clean GaN(10$\bar{1}$0), surface Ga atom (bonded to 3 N, and to N of the adsorbate; level with the adsorbate-free surface's top heavy atom) beside intact adsorbed SiH3(NiPr2), coverage 1.01 per nm²; r2SCAN ΔSCF on r2SCAN+rVV10 geometries (remark: its lab check passed, but had no case like this; at best metastable, as a reacted form is lower); XPS chemical shift of Ga 2p3/2 from the substrate component 0.41 eV; Ga 2p3/2 CLS in the initial-state approximation, relative to the substrate peak 0.39 eV; Ga 2p3/2 XPS shift due to final-state effects, measured from the substrate's own peak 0.02 eV